DFT results

(110)-oriented IrRhZnSi surface [F-43m, #216], 10.4 Å thick film by optB86b-vdW → density of states N(E) averaged over approximately EF ± 0.2 eV 0.387 states/eV per atom
(010)-oriented ordered Ta0.5Nb0.5W3 surface [Imm2, #44], 6.7 Å thick film by r2SCAN meta-GGA → density of states N(E) averaged over approximately EF ± 0.2 eV 0.888 states/eV per atom
SrAgAl2Si [Imm2] by r2SCAN meta-GGA → density of states N(E) averaged over approximately EF ± 0.2 eV 0.216 states/eV per atom
TaSnS4 [P21/m], sheet, 2 layers by MVS → density of states N(E) averaged over approximately EF ± 0.2 eV 0.214 states/eV per atom
V3Ru3Ga2 [R3m, #160] by DFT (PBEsol) → density of states N(E) averaged over approximately EF ± 0.2 eV 0.649 states/eV per atom, GH 99.39 GPa, Young's modulus E in the Hill approximation 262.3 GPa, single-crystal elastic constant C11 395.4 GPa, single-crystal elastic constant C12 175.0 GPa, single-crystal elastic constant C13 156.2 GPa
(10-10)-oriented RhPt2Zn surface [R-3m, #166], 7.9 Å thick film by r2SCAN meta-GGA → density of states N(E) averaged over approximately EF ± 0.2 eV 0.925 states/eV per atom, largest local magnetic moment (spin contribution) 1.147 Bohr magnetons
(11-20)-oriented ordered Hf0.5Zr0.5Cu3 surface [R-3, #148], 11.1 Å thick film by r2SCAN meta-GGA → density of states N(E) averaged over approximately EF ± 0.2 eV 0.452 states/eV per atom
TaNbWRu [F-43m], (110) surface, 6.7 Å film by DFT (PBEsol) (remark: doubtful) → density of states N(E) averaged over approximately EF ± 0.2 eV 1.024 states/eV per atom
Ti3W2Zn, (110) film, ca. 9 Å thick, outermost titanium exchanged for vanadium by BLYP → density of states N(E) averaged over approximately EF ± 0.2 eV 1.144 states/eV per atom, near-EF spin polarization -9.24 %
Nb (columbium), (111) film, with a thickness of about 11 Å by r2SCAN meta-GGA → density of states N(E) averaged over approximately EF ± 0.2 eV 0.785 states/eV per atom
(110)-oriented eta-trimanganese dinitride surface [I4/mmm, #139], 5.9 Å thick film by DFT (PBEsol) (remark: not the ground state) → density of states N(E) averaged over approximately EF ± 0.2 eV 0.755 states/eV per atom, near-EF spin polarization -1.11 %, largest local magnetic moment (spin contribution) 2.447 Bohr magnetons
Ti5Ru4Zn [P4/mmm, #123] by r2SCAN meta-GGA → density of states N(E) averaged over approximately EF ± 0.2 eV 0.265 states/eV per atom
(11-20)-oriented hcp gold surface, 8.6 Å thick film by DFT (PBEsol) (remark: doubtful) → density of states N(E) averaged over approximately EF ± 0.2 eV 0.212 states/eV per atom
(001)-oriented Ba4Ga surface [I4/m, #87], 12.5 Å thick film by SCAN+rVV10 → density of states N(E) averaged over approximately EF ± 0.2 eV 1.227 states/eV per atom
SrNi2Ga2, (101) film, about 12 Å thick (on the ordered crystal's own axes), with In for the outermost Ga by HISS+SOC (remark: doubtful) → density of states N(E) averaged over approximately EF ± 0.2 eV 0.363 states/eV per atom
MoPt3 [Pmmm, #47] by MS-B86bl → density of states N(E) averaged over approximately EF ± 0.2 eV 0.692 states/eV per atom, average Fermi velocity 5.510 10⁵ m/s